Simulation summary

Nb4CaO8 [Cm, No. 8] by G0W0@r2SCAN => band narrowing at EF from r2SCAN to G0W0 -4 %, width of the occupied bands in r²SCAN-based single-shot GW 1.06 eV, G0W0 quasiparticle weight at the Fermi level (r2SCAN starting point) 0.61
Al2GaSb3 [I-4m2, No. 119] by hybrid DFT (HSE06) => computed energy gap 1.43 eV
IrNiSi(013) [Pnma, No. 62], no spin by DFT (r2SCAN) => surface energy per unit area 2.09 J/m2
CuSbTeSe [Pnma] by r2SCAN+rVV10 => theoretical density 6.22 g cm⁻³, signed distance to the hull of all other phases (positive above) 15 meV per atom, cohesive energy (E_coh) 3.20 eV atom⁻¹